Simulation summary

According to PBEsol+DMFT, CrSeTe [P3m1] has a largest lasting moment of a d shell in the paramagnet of 3.037 μB and a largest instantaneous moment of a d shell of 3.328 μB.